According to BEEF-vdW, a Ni_In^0 center (11-fold site) in Sc3Ni2In4 in P-6, No. 174 (calculated in a cell of 27 atoms) has an electronic DOS in a window of about ±0.4 eV centered on the Fermi energy of 0.551 states/eV per atom.

At the HSE06 level, the (110) surface of Li2CaGe in Fm-3m (11.6 Å film) (remark: doubtful: it includes the strain energy of another functional's geometry) shows a surface formation energy of 0.8 J/m^2.

According to HSE06, the (11-20) surface plane of CuSnSb in P3m1, No. 156 (4.0 Å thick) (remark: doubtful: it includes the strain energy of another functional's geometry) has a surface formation energy of 0.4 J/m^2.

According to vdW-DF2, the (010) surface plane of Bi2SSe2 in Pnma, No. 62 (8.1 Å thick) has a valence band maximum below the vacuum level of 5.9 eV.

According to r2SCAN, a V_Co^0 center (site 11 of 11) in Co11Pd3Ni2 in Pm, No. 6 (calculated in a cell of 32 atoms) has an average outward movement of the atoms coordinating the defect site of -0.025 Å and a maximum displacement of a host atom from its unrelaxed position of 0.046 Å.

At the r2SCAN level, a (100) film of ScGeTe (roughly 10 angstroms thick, using the ordered phase's crystallographic axes, outermost tellurium atoms replaced by selenium) (remark: doubtful: this method may have relaxed the cell to another structure than the given one) shows a work function of 4.7 eV.

According to HSE06+D3(BJ), Ga substituting for Sn (site 1 of 2) in ZrSnS4 in P1 (1 in 4) has a computed maximum gap around the Fermi energy of 0.363 eV and a computed HOMO-LUMO gap of 0.000 eV.

At the PBEsol level, a Br_Ge center (site 2 of 2) in 4H-germanium (1 of 32 replaced) shows a computed HOMO-LUMO gap of 0.000 eV.

According to PBEsol, a Sn_As center (site 1 of 2) in In2Al2PAs3 in Amm2, No. 38 (1 of 12 replaced) has a substitution energy of 1.8 eV.

According to MACE-MPA-0 (machine-learned potential), a neutral Zr-on-In antisite in Heusler ZrAu2In in Fm-3m (32-atom cell, from the pure elements) has a ΔEf of 0.2 eV.

According to PBEsol, In substituting for Mo in MoP2 in Cmc21 (1 in 12) has a substitution energy of 4.6 eV.

According to LDA, a V_Sc^0 center (next to 3 Se and 3 Te) in ScSbSe2Te in P1, No. 1 (40-atom supercell, elemental reference states) (remark: doubtful: it includes the strain energy of another functional's geometry) has a ΔEf of 5.3 eV.

According to PBEsol, CaYPTe in R3m, No. 160 has a mean atomic volume of 26 Å³ per atom.

At the r2SCAN+rVV10 level, Hf2TaIr in P4/mmm, No. 123 shows an electronic DOS in a window of about ±0.2 eV centered on the Fermi energy of 0.761 states/eV per atom and an average Fermi velocity of 4.121 10⁵ m/s.

At the r2SCAN level, V11Cr in Cmmm, No. 65 shows an a of 4.196 Å, a lattice parameter b of 12.61 Å, a c-axis length of 5.933 Å, a theoretical density of 6.481 g/cm³, a mean nearest-neighbor separation of 2.544 Å and a minimum atomic pair distance r_min of 2.521 Å.

At the HSE06 level, the (0001) surface of NiGeO3 in R-3 (9.1 Å film) shows a largest local spin magnetic moment μ_spin of 1.743 μB.

At the r2SCAN level, Ti3Co2Al in P4/mmm, No. 123 shows an electronic DOS in a window of about ±0.2 eV centered on the Fermi energy of 0.690 states/eV per atom, a spin polarization near the Fermi level of 18.34 % and a largest local spin magnetic moment μ_spin of 1.074 μB.

According to PET-OMat-S (machine-learned potential), a Pt_Co center (site 1 of 3) in La2Co5B4 in Fmmm, No. 69 (1 of 15 replaced) has a substitution energy of -0.6 eV.

At the PBEsol level, the (100) surface plane of Ta8W in I4/mmm, No. 139 (4.9 Å thick) shows a surface formation energy of 2.8 J/m^2.

According to r2SCAN, the (11-20) surface plane of YSc2N in R-3m, No. 166 (9.7 Å thick) has a computed VBM–CBM gap of 0.0 eV.

According to r2SCAN+rVV10, the (10-11) surface plane of BaCaBiBr in R-3m, No. 166 (4.5 Å thick) has a computed VBM–CBM gap of 1.9 eV.

At the r2SCAN level, the (100) surface of NaOsO3 in Pnma (8.0 Å film) shows a mean nearest-neighbor separation of 1.969 Å, a z_max − z_min of the slab's atomic positions of 7.468 Å and a minimum atomic pair distance r_min of 1.772 Å.

According to PET-OMAD-S (machine-learned potential), a neutral Pt vacancy (12-fold site) in Pt5CuP in P4/mmm (28-atom cell, from the pure elements) has a ΔEf of 1.3 eV.

At the HSE06 level, Zn2Sn2P2BiSb in P1 shows an enthalpy of formation of -0.1 eV/atom.

At the HSE06 level, the (110) surface of Ru2Co3 in Immm (8.4 Å film) (remark: doubtful: the cells may be in different spin or electronic states, so their differences needn't come from the stated change) shows a work function of 4.8 eV.

According to r2SCAN, Au7Ag2 in P-31m has an enthalpy of formation of 0.0 eV/atom.

According to r2SCAN, P substituting for Te in PbTe2 in I4/mcm (1 in 16) has a substitution energy of 1.0 eV.

At the PET-MAD-S 1.6 (machine-learned potential) level, Pd4BiAs3 in Imm2, No. 44 (remark: without LO-TO splitting) shows a maximum zone-center phonon frequency (no LO-TO splitting) of 215 1/cm.

According to HSE06, the (100) surface plane of Li3ClI2 in Imm2, No. 44 (6.4 Å thick) has a computed smallest direct gap of 5.459 eV.

According to r2SCAN+rVV10, the (010) surface of VPd5 in Cmmm (17.1 Å film) has an electronic DOS in a window of about ±0.2 eV centered on the Fermi energy of 0.970 states/eV per atom, a spin polarization near the Fermi level of 40.09 % and a largest local spin magnetic moment μ_spin of 1.550 μB.

According to r2SCAN+rVV10, a Hg_Au center in RbAuSe in Cmcm, No. 63 (1 of 8 replaced) has a computed HOMO-LUMO gap of 0.491 eV.

According to HSE06, HfZr6N7 in C2/m, No. 12 has an electronic DOS in a window of about ±0.4 eV centered on the Fermi energy of 0.266 states/eV per atom.